Computed values

Compound; Symmetry; Case; Functional; Remark; Result
non-crystalline In–Ga–Zn oxide with [In]:[Ga]:[Zn] = 1:1:2; -; "In atom (bonded to 6 O; 3.90 Å from the defect) at an O vacancy holding one H (charge -1; as H on metal; the missing O was bonded to 1 Ga and 2 Zn; nearest metals Zn at 1.6 Å, Ga at 1.7 Å, Zn at 2.1 Å, Zn at 3.2 Å and Ga at 3.3 Å)"; LAK on r2SCAN geometries; "such values missed their lab check, which had only other elements; a learned potential made the glass; it may ionize in a larger cell; metals trap two of the electrons, and in HSE06 such forms are almost never as stable as charge +1; the sign means little, as η is near 1"; C_Q(¹¹⁵In) 132 MHz
the reaction AlH3(N(CH3)3)* → AlH2(N(CH3)3)* + H* on Ru(0001) precovered with 3.1 Me-amd per nm²; -; 1.59 nm² cell, Me-amd: N,N'-dimethylacetamidinate; RPBE//rev-vdW-DF2; the reactant is unbound in this method, so this means little; activation energy (E_a) relative to the adsorbed reactant state 0.18 eV
clean (001)-oriented monoclinic HfO2 surface; -; "surface Hf atom (bonded to 6 O, and to F of the adsorbate; 1.2 Å below the adsorbate-free surface's top heavy atom) beside reacted NF3 (split into N (on O) and 3 × F (on Hf)), at a coverage of 0.95/nm²"; r2SCAN on r2SCAN+rVV10 geometries; "the surface is metastable, as it has a lower form; other products may be lower"; "ground-state q_Bader(Hf) 2.64 e; final-state partial charge on Hf from Bader analysis, including the charge of the core hole 2.79 e"
TiN(111) with a full layer of NH in place of the next N layer; -; "band of the antisymmetric Ti-N stretch of N bonded to Mo and three Ti (mixed with the antisymmetric Ti-N stretch of NH bonded to three Ti; Mo-Cl stretch of Cl bonded to Mo; one mode per cell) at the reacting site after the step N-H* + MoO2Cl2 → N-MoO2Cl* + HCl, cell area 0.9 nm²"; r2SCAN+rVV10; "such values missed their lab check in r2SCAN+rVV10; an idealized termination; the product may have lower forms; less sure, as it couples to atoms that were held"; "harm. freq. 408 cm^-1; harmonic band position after H → D exchange 400 cm^-1"
the reaction Rh(EtCp)(chd)* → Rh(chd)* + (EtCp)* on Rh(111) precovered with 7.6 O per nm²; -; 1.57 nm² cell, chd: 1,3-cyclohexadiene; harmonic transition-state theory on r2SCAN+rVV10//rev-vdW-DF2; "the same calculation in rev-vdW-DF2 missed its lab check on clean surfaces' barriers; the layer has a lower arrangement that the search missed; counts from the reactant's rearranged layer; the top may be too high, as its layer is in a higher form than the reactant's; the search may have missed a lower arrangement of the layer; any barrier to entering the layer is left out; DFT didn't follow the whole path; the slab's lower magnetic state isn't used; may be too fast, as any rise to the separated fragments isn't counted"; decadic logarithm of the reactive sticking coefficient at 300 °C in the absence of blocking by the layer -4.2
amorphous In-Ga-Zn oxide (In:Ga:Zn = 1:3:6); -; O atom (bonded to 3 Zn at 1.84 to 1.93 Å), defect-free, quenched sample 8; HSE06 on r2SCAN geometries; "such values missed their lab check; a learned potential made the glass"; ¹⁷O NMR quadrupolar coupling parameter C_Q 3.64 MHz
reaction Mo(cyclo[CCHCHCHCHCH])(C6H6)* → Mo(C6H6)* + cyclo[CCHCHCHCHCH]* on Mo/Si-terminated tetragonal MoSi2(110); -; -; RPBE//rev-vdW-DF2; -; activation energy (E_a) relative to the adsorbed reactant state 0.69 eV
B substituting for Si at the coincidence interface of tetragonal MoSi2(110) with Ta-terminated WC-type TaN(0001); -; one solute atom per 0.71 nm², matched at 4:9 surface cells, rotated by 0.1°, TaN strained by 2.8% and 2.5%; DFT-r2SCAN; "not checked against measurements; an idealized interface, with no sites tried inside the TaN; the host has moments that may be an artifact; the conductor would break within itself first"; free-surface segregation energy from a substitutional site in bulk MoSi2 (negative if bound), solute on the MoSi2 fracture surface -0.32 eV
monoclinic arsenic triselenide; -; Au in an interstitial position (Au_{i}); DFT-HSE06; "a lower state may be missing; a further charge may be stable; this method missed its lab check"; lowest charge state that is stable -1 e
Ru2Si; Pnma; freestanding 0.7-nm-thick (100)-oriented thin film, conduction along [010] at 300 K, partitioned by atomic-sphere projection weights, slab of 16 atomic layers cleaved to leave Ru 0.18 Å above the underlying Si plane on each face; DFT-r2SCAN; "magnetic here, unlike the bulk, perhaps spuriously; functionals differ widely on its moments"; "proportion of the total ballistic conductance G_bal in atomic plane 7 from the top (a plane of ruthenium) 6.6 %; proportion of the total ballistic conductance G_bal in atomic plane 8 from the top (a plane of silicon) 0.4 %"
CoAl (cobalt aluminide); Pm-3m; argon trapped by the aluminum vacancy, Ar coordinated by 8 Co and 6 Al, vacancy formation energy included, Ar referenced to Ar gas and removed Al to elemental Al; PBEsol on rescaled r2SCAN geometries; "not checked against measurements; run without spin, though r2SCAN would give the crystal moments"; "heat of solution without zero-point correction 9.23 eV; energy of solution corrected for zero-point vibrations using r2SCAN frequencies 9.27 eV"
amorphous Zr2Al2O7 with one added Ag atom; -; defect charge +1, E_F at mid-gap, mean over cells (lowest-energy site in each); r2SCAN+rVV10 on r2SCAN geometries; "not checked against measurements; a learned potential made the glass"; "solution energy with respect to elemental bulk Ag 1.55 eV; incorporation energy relative to an isolated Ag atom -1.62 eV"
substitutional Mg on the Cu sublattice at the Al-terminated θ-CuAl2(001)/TiN(001) coincidence interface; -; site of lowest segregation energy, one solute atom per 0.72 nm², near-coincidence match of 1:4 surface cells, in-plane rotation 0°, misfit accommodated by straining TiN 0.3% and 0.3%; DFT-r2SCAN; an idealized interface, with no sites tried inside the TiN; "shortest Mg–Cu interatomic distance involving the solute 2.42 Å; shortest Mg–Al interatomic distance involving the solute 2.61 Å; Voronoi volume of the Mg solute 14.8 Å3"
formation of Hhfac* and OH* from hfac* and H2O* on Ir(100); -; Hhfac: hexafluoroacetylacetone (enol), hfac: hexafluoroacetylacetonate; harmonic transition-state theory on r2SCAN+rVV10//rev-vdW-DF2; "the same calculation in rev-vdW-DF2 missed its lab check on barriers; a lower minimum lies just before the saddle"; "lg(k_f/s⁻¹) at 200 °C, site-normalised, unit coverages 9.4; lg(k_f/s⁻¹) at 300 °C, site-normalised, unit coverages 9.6; lg(k_f/s⁻¹) at 400 °C, site-normalised, unit coverages 9.8"
reaction SiOC(CH3)(CHC(CH3)(O))* → acac* + Si* on Sc/Si-terminated ScSi(010) (axes c < a < b); -; acac: acetylacetonate; harmonic transition-state theory on r2SCAN+rVV10//rev-vdW-DF2; the same calculation in rev-vdW-DF2 missed its lab check on barriers; "log10(k_f/s⁻¹) at 200 °C 10.8; log10(k_f/s⁻¹) at 300 °C 11.2; log10(k_f/s⁻¹) at 400 °C 11.4; log10(k_rev/s⁻¹) at 300 °C, per site at unit coverages 1.6"
monolayer NbOBr2 in the NbOI2 structure; -; biaxial strain of -1%, optimized from a polar starting geometry; r2SCAN+rVV10; this method missed its lab check; metal off-centring along the M–O chain axis 0.067 Å
wurtzite GaN; P63mc; Ca on Ga's site next to Fe on Ga's site, charge 0, spin 2, about Cs symmetry, nucleus: Ga with 4 N at 1.92 to 1.96 Å, 3.25 Å from the atom with the most spin, mean of 2 alike; DFT-HSE06; -; "net spin within the atom's Voronoi cell 0.017 electrons; atomic s spin population ρ_s (PAW sphere) 0.004 electrons; p contribution to the site's PAW-sphere spin magnetisation 0.015 electrons; d-orbital spin population in the atom's PAW sphere 0.001 electrons"
gaseous Pt(CO)2(OH2); -; name: aquadicarbonylplatinum; G0W0@ωB97X-D3(BJ)//ωB97X-D3(BJ); not checked against measurements; "IE of occupied level 13, numbered from the top with degenerate levels merged 33.2 eV; IE of occupied level 14, numbered from the top with degenerate levels merged 34.6 eV"
TiAlN2; I41/amd; iodine trapped by the aluminum vacancy, I next to 6 N and 1 Ti, one Ti atom moved from its own site to a site of Al; DFT-r2SCAN; rough, from a coarse k-mesh; relaxation volume 17.5 Å3
clean, 2×1-reconstructed (001) face of silicon; -; band of the wag of AsH2 bonded to Si (one mode per cell) at the reacting site after the step AsH3(g) → AsH2* + H* (at the two atoms of one dimer (bare Si and bare Sn)), cell area 2.4 nm²; DFT-PBEsol; "not checked against measurements; the product may have lower forms; rough, from few k-points"; total in-plane IR intensity per cell (both components added) 61 km/mol
gaseous SiF3(OPh); -; name: trifluoro(phenoxy)silane; G0W0@ωB97X-D3(BJ)//ωB97X-D3(BJ); -; "IE of occupied level 13, numbered from the top with degenerate levels merged 16.7 eV; IE of occupied level 14, numbered from the top with degenerate levels merged 16.8 eV; IE of occupied level 15, numbered from the top with degenerate levels merged 17.0 eV; IE of occupied level 16, numbered from the top with degenerate levels merged 17.4 eV; IE of occupied level 17, numbered from the top with degenerate levels merged 18.5 eV; IE of occupied level 18, numbered from the top with degenerate levels merged 18.7 eV"
the gas-phase abstraction AlH(CH3)2 + CF3 → Al(CH3)2 + CHF3; -; -; ωB97X-D3(BJ); -; "S(TS) − S(separated reactants) at 298 K and 1 bar on the doublet spin surface -157.7 J/(mol K); change in zero-point energy on going from the free reactants to the doublet transition state -0.8 kJ/mol"
the reaction cyclo[CCHCHCHCH]* → CHCHCHCHC* on Al/Ru-terminated RuAl(110); -; -; harmonic transition-state theory on optB88-vdW//rev-vdW-DF2; the same calculation in rev-vdW-DF2 missed its lab check on barriers; "log10(k_f/s⁻¹) at 200 °C 7.7; log10(k_f/s⁻¹) at 300 °C 8.7; log10(k_f/s⁻¹) at 400 °C 9.3; common logarithm of the rate constant of the back reaction in s⁻¹ at 300 °C 3.9"
In on Si's site with added H near the interface of pseudomorphic Si0.75Ge0.25 on Si(001); -; 3.4 Å into the Si from interface 1; DFT-HSE06; "one site in one model; the passivant doesn't stay bonded at the defect"; "integrated spin density in charge state -1 1 μB; peak single-atom spin from Hirshfeld population analysis, on H, in the -1 charge state 0.17 μB"
Hf_Ga near the a-HfO2/a-InGa3Zn2O8 interface; -; interface 1, depth 6.2 Å into a-InGa3Zn2O8, 5 oxygen neighbors; HISS; "one site in one model; shallow levels aren't counted"; thermodynamically stable charge state for all Fermi levels in the gap of amorphous InGa3Zn2O8 1 e
AlN(0001), with OH on three in four of the top Al atoms and H2O on the rest, after adsorbing 4.0 HF per nm²; -; 1.00 nm² cell; r2SCAN+rVV10; "a rebuilt layer, which a real surface needn't reach; from a provisional projection; the polar slab has an unscreened field; the starting surface has a lower form"; "mean ICOHP of the intact Al–N back bonds before modification, for surface Al bonded to 1 F of the added atoms -5.58 eV; back-bond strength as mean ICOHP after modification, intact Al–N bonds of surface Al bonded to 1 added F -5.71 eV"
V_O+H+F near the interface of amorphous SiO2 on amorphous InGaZnO4; -; z = 1.2 Å into amorphous InGaZnO4, with z = 0 at interface 2; TASK; "one site in one model; shallow levels aren't counted"; "equilibrium charge state for E_F = E_VBM of a-InGaZnO4 2 e; thermodynamically stable charge state for E_F at the a-InGaZnO4 CBM 0.00 e"
a-InGaZnO4 at a low density of 5.53 g/cm³; -; "Ga atom (bonded to 4 O; 3.00 Å from the defect) at an O vacancy with one H 2.7 Å away (charge -1; as H on metal; the missing O was bonded to 2 In and 1 Zn; the metals nearest to the vacant site are Zn at 1.7 Å, In at 1.7 Å, In at 2.3 Å, Zn at 3.2 Å and In at 3.3 Å)"; DFT-r2SCAN; "such values missed their lab check; a learned potential made the glass; metals trap two of the electrons, and in HSE06 such forms are almost never as stable as charge +1"; "⁷¹Ga quadrupolar coupling constant C_Q 21.1 MHz; asymmetry parameter of the nuclear quadrupole interaction 0.52"
(0001) face of beta-Si3N4 carrying 6.0 NH2 sites and 6.0 NH sites per nm²; -; band of the less bonded N-H stretch of hydrogen-bonded NH2 bonded to Hf and Si (one mode per cell) at the reacting site after the step N-H* + HfCl4 → N-HfCl3* + HCl, cell area 1.5 nm²; r2SCAN+rVV10; "not checked against measurements; the product may have lower forms"; IR intensity per cell with the field normal to the surface 0.8 km/mol
non-crystalline Ta2O5 carrying 4.7 OH per nm² of surface; -; "Cl atom (in AlCl; bonded to Al) of the adsorbed product of the step O-H* + O-AlMeCl* → (O)2AlCl* + CH4 (earlier: AlMe2Cl monomer binds at O-H and loses Me as CH4), at a coverage of 0.79/nm²"; r2SCAN ΔSCF on r2SCAN+rVV10 geometries; "not checked against measurements; one small patch, and a learned potential made the glass; the surface is metastable, as it has a lower form; the product may have lower forms"; "Cl 2p3/2 BE shift from gas-phase Al(CH3)2Cl Cl bonded to Al -1.14 eV; initial-state part of the Cl 2p3/2 shift (relative to Cl bonded to Al in gaseous AlMe2Cl) -0.15 eV; final-state (screening) part of the Cl 2p3/2 shift (relative to Cl bonded to Al in gaseous AlMe2Cl) -0.99 eV"
Cu2Al3; P-3m1; freestanding 2.99-nm-thick (0001)-oriented thin film, 30-atomic-layer slab, both surfaces Al-terminated, unrelaxed spacing of 0.95 Å to the subsurface Cu layer, T = 300 K, transport along [11-20]; DFT-r2SCAN; "not checked against measurements; magnetic here, unlike the bulk, perhaps spuriously; another spin state competes"; "width-normalised ballistic conductance for a chemical potential shift of -0.2 eV 22.3 G₀/nm; width-normalised ballistic conductance for a chemical potential shift of -0.1 eV 22.1 G₀/nm; width-normalised ballistic conductance for a chemical potential shift of +0.1 eV 19.8 G₀/nm; width-normalised ballistic conductance for a chemical potential shift of +0.2 eV 19.0 G₀/nm"
hydroxylated anatase TiO2(001), with 4.7 terminal OH per nm²; -; "surface O atom (bonded to 2 Ti, and to Ti of the adsorbate; 1.1 Å below the adsorbate-free surface's top heavy atom) beside the adsorbed product of the step O-H* + Ti(OMe)4 → O-Ti(OMe)3* + MeOH, coverage 0.78 per nm²"; r2SCAN ΔSCF on r2SCAN+rVV10 geometries; "its lab check passed, but had no case like this; the real surface's full reconstruction is left out; the product may have lower forms"; "O 1s binding energy (referenced to the vacuum level of the adsorbate-free surface, calibrated to one measured line) 535.28 eV; O 1s chemical shift referenced to the substrate's own O 1s line -0.38 eV; initial-state term of ΔE_B(O 1s) relative to the substrate line -0.54 eV; ΔBE_final(O 1s) vs. substrate peak 0.16 eV"